Formula & Symmetry & Functional & Result & experimental value \\
\hline
triclinic PdTi5S10 (palladium titanium sulfide) & P-1, no. 2 & r²SCAN & shortest Ti–S distance 2.39 Å; shortest Pd–S distance 2.49 Å & - \\
C12H32S2Si4 & P-1 & HSE & calculated direct gap Eg^dir 5.16 eV; calculated band gap with SOC 4.95 eV & - \\
orthorhombic intermetallic La6CoBi2 & Amm2, no. 38 & r2SCAN+rVV10 & magnetization 0.053 T; spin polarisation at the Fermi level 29 % & - \\
hexagonal Sc4AuZnC2 (scandium gold zinc carbide) & P-6m2, no. 187 & r²SCAN & formation energy -0.6 eV atom⁻¹ & - \\
cubic Ba2LaIrO6 (barium lanthanum iridium oxide) & Fm-3m, no. 225 & r²SCAN & Bader partial charge averaged over Ba sites 1.59 e; Bader partial charge averaged over La sites 2.04 e; Bader partial charge averaged over Ir sites 2.07 e; Bader partial charge averaged over O sites -1.22 e & - \\
rhombohedral NaNdSe2 (sodium neodymium selenide) & R-3m, no. 166 & r2SCAN+rVV10 & zz component of the Na electric-field-gradient tensor in its principal axis system 0.00 ×10²¹ V/m²; zz component of the Se electric-field-gradient tensor in its principal axis system -0.093 ×10²¹ V/m²; EFG asymmetry (Se) 0.00 & - \\
rhombohedral Fr1 I1 O3 & R3m, no. 160 & r²SCAN & density of states effective mass for electrons 1.3 m₀; conduction-band effective DOS at 300 K 3.5e+19 per cm³; ΔE to next CB 0.00 eV; hole effective mass 1.2 m₀; hole density-of-states effective mass 1.1 m₀; 300 K effective density of valence-band states NV 3.1e+19 per cm³ & - \\
rhombohedral Li2BeF4 (lithium beryllium fluoride) & R-3, no. 148 & r2SCAN shifted to the HSE06 gap & refractive index in the long-wavelength limit 1.32; ε∞ 1.73; refractive index at 589 nm 1.32; long-wavelength birefringence 0.002; optical birefringence at 589 nm 0.002; Abbe number 130 & refractive index = 1.3 (rhombohedral), size of the birefringence = 0.006 (rhombohedral) \\
orthorhombic intermetallic Nb12InGa3 & Pmmm, no. 47 & r²SCAN & imaginary part of the dielectric constant due to interband transitions at 3 eV 23; imaginary part of the dielectric constant due to interband transitions at 5 eV 10 & - \\
triclinic C16H26Cl4N2O8Pt & P-1, no. 2 & r2SCAN+rVV10 & carbon 2p occupation number per atom 2.6; centroid of the occupied C 2p PDOS (E_VBM = 0) -5.96 eV; oxygen 2p occupation number per atom 4.5; centroid of the occupied O 2p PDOS (E_VBM = 0) -4.53 eV; chlorine 3p occupation number per atom 5.5; centroid of the occupied Cl 3p PDOS (E_VBM = 0) -2.52 eV & - \\
trigonal Sr3ZnRu2O9 (strontium zinc ruthenium oxide) & P-3m1, no. 164 & r²SCAN & Bader partial charge averaged over Sr sites 1.65 e; Bader partial charge averaged over Zn sites 1.45 e; Bader partial charge averaged over Ru sites 2.11 e; Bader partial charge averaged over O sites -1.18 e & - \\
tetragonal LaSnS (lanthanum tin sulfide) & P4/nmm, no. 129 & r2SCAN+rVV10 & formation energy -1.7 eV atom⁻¹ & - \\